DFT results

Task: estimate the DFT-r2SCAN result for Pd3Pb2S2 (palladium lead sulfide) [#59].
Answer: mass per unit volume 9.04 g cm⁻³, formation energy with respect to competing phases -20 meV atom⁻¹, cohesive energy per atom 3.90 eV per atom and Fermi-level density of states 0.20 per eV per atom
Experimentally, Pd3Pb2S2 (laflammeite, monoclinic) has a density of 9.41 g/cm³ (natural mineral, calculated from X-ray cell).

Task: estimate the r2SCAN+rVV10 result for MgAu2SiTe4 [#121].
Answer: mass per unit volume 6.59 g cm⁻³, formation energy with respect to competing phases 103 meV atom⁻¹ and cohesive energy per atom 3.25 eV per atom

Task: estimate the DFT-r2SCAN result for NaN3 [R-3m].
Answer: mass per unit volume 1.88 g cm⁻³, formation energy with respect to competing phases -18 meV atom⁻¹ and cohesive energy per atom 3.99 eV per atom
In the lab, it shows a density of 1.846 g/cm³ (F5_1, trigonal).

Q: What does DFT-r2SCAN give for Na4Au2O (sodium gold oxide) [#129]?
A: The mass per unit volume is 6.95 g cm⁻³, the formation energy with respect to competing phases is 86 meV atom⁻¹, the cohesive energy per atom is 2.70 eV per atom and the Fermi-level density of states is 0.14 per eV per atom.

Task: estimate the r2SCAN+rVV10 result for Dy2Ge6Se9 [P-31m].
Answer: mass per unit volume 5.95 g cm⁻³

Q: What does DFT-r2SCAN give for hexagonal antiperovskite Ba3BiN?
A: The mass per unit volume is 6.13 g cm⁻³, the formation energy with respect to competing phases is -136 meV atom⁻¹ and the cohesive energy per atom is 3.68 eV per atom.

Q: What does DFT-r2SCAN give for La4Hf3O12 [R-3]?
A: The mass per unit volume is 8.21 g cm⁻³, the formation energy with respect to competing phases is 37 meV atom⁻¹ and the cohesive energy per atom is 7.42 eV per atom.

Task: estimate the r2SCAN+rVV10 result for ε-Cu3Sn [#59].
Answer: mass per unit volume 9.29 g cm⁻³, formation energy with respect to competing phases 18 meV atom⁻¹, cohesive energy per atom 3.95 eV per atom and Fermi-level density of states 0.26 per eV per atom
As measured, it has a density of 8.9 g/cm³ (orthorhombic Cu3Ti type).